| formula | symmetry | theory | BH_max limit [kJ/m³] |
|---|---|---|---|
| intermetallic Ba2CoIr | R3m | r2SCAN with spin–orbit coupling | 8 |
| intermetallic Rh3PdPt4 | I4/mmm | r2SCAN with spin–orbit coupling | 45 |
| intermetallic CoNiPt2 | Pmmm | r2SCAN with spin–orbit coupling | 137 |